When MnRu2Ga intermetallic [R-3m] (-1.5% isotropic strain within the (10-10) plane) is calculated with PBEsol, the total magnetic moment per atom is 0.0 μ_B/atom.
When ScNbMnFe [P42/mmc] (+4.5% biaxial strain in the (001) plane, other dimensions held) is calculated with PBEsol+SOC, the total magnetic moment per atom is 0.2 μ_B/atom.
When CePt2Al2 intermetallic [P4/nmm] is calculated with r2SCAN, the total magnetic moment per atom is 0.2 μ_B/atom.
When MgVCl6 (magnesium vanadium chloride) [R-3] is calculated with r2SCAN, the total magnetic moment per atom is 0.1 μ_B/atom.
When Ti2IrCo intermetallic [R-3m] is calculated with HSE12s, the total magnetic moment per atom is 0.0 μ_B/atom.
We ran PBEsol on USbBi [P4/nmm] and found that its total magnetic moment per atom is 0.7 μ_B/atom.
When MnCdZn2 intermetallic [I4/mmm] is calculated with r2SCAN, the total magnetic moment per atom is 0.0 μ_B/atom.
We ran LDA on Rh2CoBi [I4/mmm] (spins up-up-down) and found that its total magnetic moment per atom is 0.2 μ_B/atom.
We ran r2SCAN on RbTiBr3 (rubidium titanium bromide) [P63/mmc] (remark: doubtful: the k-mesh, or the interpolation on it, may be too coarse) and found that its total magnetic moment per atom is 0.3 μ_B/atom.
We ran r2SCAN on Sc3FeSe6 (scandium iron selenide) [R-3] and found that its total magnetic moment per atom is 0.5 μ_B/atom.
We ran rev-vdW-DF2 on NaCoCl3 (sodium cobalt chloride) [Cmc21] and found that its total magnetic moment per atom is 0.6 μ_B/atom.
We ran LDA on FeNi4Zn2Sn intermetallic [P4/mmm] (in the unit cell of FeIr4Zn2Sn) and found that its total magnetic moment per atom is 0.5 μ_B/atom.